First-principles data

| compound | symmetry | theory | average volume per atom [Å^3/atom] |
|---|---|---|---|
| As4 Co2 Hf2 Pd2 Ti1 | Pm | r2SCAN | 16.3 |
| Cu3 Fe4 O12 Zn1 | Im-3 | r2SCAN+U | 9.8 |
| Al2 Fe1 Mn1 | Pmm2 | r2SCAN | 13.3 |
| Ga2 Pd1 Pt2 Sr1 | P-3m1 | r2SCAN | 19.2 |